Simulation summary

Si(111), with one Cl on each top Si atom, then modified (Cl replaced by F: 5.2 per nm²), recoil ejection of F from the surface, kick along the outward normal to the F atom, which has 1 F-Si bond to the surface and lies 0.45 Å below the highest atom, 1.15 nm² cell at 0 K by DFT (r2SCAN) (remark: Bader's method divides the host's own bonds unreliably) → mean partial charge from Bader analysis on the silicon attached to it before momentum transfer 0.76 e